Simulation summary

Calculations on Sr2Ti2Sb2OF2 (#139) with rev-vdW-DF2+U yield a density of states N(E) averaged over approximately EF ± 0.2 eV of 0.380 states/eV per atom.